compound, symmetry, case, functional, remark, trajectory's peak potential energy above that of the defect-free crystal [eV]
GaSb, F4̄3m, "knocked-on antimony atom, E_PKA = 11.9 eV, single run, coordination 4 Ga, 144-atom box, 0 K, recoil angle ≈3° to [111] and 68° to a PKA-to-neighbor bond vector, impact parameter b = 2.3 Å for Ga 4.5 Å ahead", r2SCAN, not checked against measurements, 10.31